Simulation summary

At the r²SCAN level, a regular Si-Si bond with added H and Cl near the interface of SiO2 on Si(001) (model 2) (1.9 Å into the Si from interface 1) (remark: one site in one model; not checked against measurements) shows a binding energy (positive if bound) relative to a free H atom and a free Cl atom (charge +2 before and after) of 4.61 eV, a binding energy (positive if bound) relative to a free H atom and a free Cl atom (charge +1 before and after) of 4.84 eV, a binding energy (positive if bound) relative to a free H atom and a free Cl atom (charge 0 before and after) of 4.91 eV, a binding energy (positive if bound) relative to a free H atom and a free Cl atom (Fermi level at the VBM of Si) of 4.91 eV, a binding energy (positive if bound) relative to a free H atom and a free Cl atom (Fermi level at mid-gap of Si) of 4.91 eV and a binding energy (positive if bound) relative to a free H atom and a free Cl atom (Fermi level at the CBM of Si) of 4.91 eV.